Calculated properties

When a Ga atom (bonded to 4 O; 3.05 Å from the defect) at interstitial H (charge +1; as a hydroxyl; nearest metals In at 2.4 Å, In at 2.6 Å, Ga at 2.9 Å, Ga at 3.0 Å and Zn at 3.2 Å) in low-density amorphous structure of InGaZnO4 at 5.24 grams per cubic centimetre is calculated with HSE06 on r2SCAN geometries (remark: such values missed their lab check; a learned potential made the glass), the quadrupole interaction constant C_Q of the ⁷¹Ga nucleus is 12.2 MHz.